First-principles data

monoclinic Cs2 I4 In1 Na1 (space group P2/m) by HSE → calculated band-gap energy 3.4 eV
hexagonal Al6 Ge2 Rh1 (space group P6̄2m) by GGA-PBEsol → ΔE_f -0.3 eV atom⁻¹
hexagonal Al3 N1 P2 (space group P6₃mc), pressurized to 7.5 GPa by HSE → volume per atom 16 Å³ per atom
AgBiOSe (space group P4/nmm), -3% biaxial strain in the (110) plane by HSE → a-axis length 3.978 Å, lattice constant c 9.227 Å, calculated density 9.379 g/cc, mean nearest-neighbour (NN) spacing 2.531 Å, shortest bond length from Bi to its first coordination sphere 2.326 Å, distance from Bi to its farthest first-shell neighbor 2.326 Å
tetragonal Be2 Cd1 Pb1 Se4 (space group I4̄) by GGA-PBEsol → total (electronic + ionic) dielectric constant 13
tetragonal Ba2 Ir1 Ni1 O6 (space group I4/mmm), in the Sr₂IrNiO₆ lattice by GGA-PBEsol (remark: doubtful) → net spin moment 0.5 μB per atom
orthorhombic Al2 Mo1 (space group Pmmn), in the TiAl₂ lattice by HSE → calculated band-gap energy 0.0 eV; vs experiment: unstrained Al2 Mo1 (phase not stated): band gap = 0 eV (metallic, no gap)
NaCaScF6 (space group P3) by LDA → calculated band-gap energy 6.6 eV
orthorhombic Br3 Cl1 Ge1 K2 (space group Immm) by GGA-PBEsol → ΔE_f -1.4 eV atom⁻¹
orthorhombic Ga1 In3 Te4 (space group Cmcm) by HSE → ΔE_f -0.4 eV atom⁻¹
cubic Ba4 Po1 Te3 (space group Pm3̄m) by GGA-PBEsol → orientationally averaged effective hole mass (harmonic average) 0.338 m0, G_VRH 17.37 GPa, modulus of elasticity (Hill average) 43.96 GPa, highest zone-center phonon frequency of the computed cell 99.81 cm^-1, ΔH_mix relative to BaPo (Fm3̄m) and BaTe (Fm3̄m) 3.108 meV per atom, Poisson's ratio ν_H in the Hill approximation 0.265
cubic C1 Nb1 Ti3 (space group Pm3̄m) by r²SCAN → mean density of states in a window of roughly ±0.4 eV centred on E_F 1.006 states/eV per atom, highest zone-center phonon frequency of the computed cell 592.5 cm^-1
stannite copper zinc germanium sulfide by SG4 → ΔE_f -0.4 eV atom⁻¹
In5AlN6 (space group Cmmm) by r²SCAN → calculated minimum direct energy gap 1.614 eV
monoclinic Cd1 Cl6 Ge2 (space group C2/m) by LDA → ΔE_f -1.0 eV atom⁻¹
tetragonal Cr1 Cu2 S4 (space group P4̄2m), +2% (001) biaxial strain by mTASK → calculated band-gap energy 0.4 eV